HISS+SOC predicts that BaGa2Ge2 [I4/mmm, tetragonal] (lattice fixed to that of BaSn2Ge2) has a D(E) averaged from about 0.2 eV below to about 0.2 eV above E_F of 0.571 states/eV per atom.